Simulation summary

| formula | symmetry | theory | lowest optical phonon at the zone centre (negative if imaginary) [cm⁻¹] |
|---|---|---|---|
| V2WTiO8 | Pm, No. 6 | MACE-MPA-0 (machine-learned potential) | -40.65 |